{"formula": "elementary step RuCl₂(CO)* + * → RuCl(CO)* + Cl* on Ru(0001)", "xc": "RPBE//rev-vdW-DF2", "remark": "this method puts whole depositions too far uphill", "reaction energy (each species adsorbed separately) [eV]": -0.93}